According to r2SCAN+rVV10, 3-hexyne adsorbed on amorphous SiO2 with 4.1 Si-CH3 per nm² (coverage 0.69 per nm², intact) (remark: one small patch, and a learned potential made the glass; at best metastable, as a reacted form is lower in r2SCAN+rVV10) has an E_def,surf of 0.01 eV, a molecular deformation energy on adsorption of 0.00 eV, an interaction energy (E_int) of the distorted fragments, adsorbate and surface of -0.67 eV and a ΔE_c,nl on adsorption (nonlocal dispersion term) of -0.41 eV.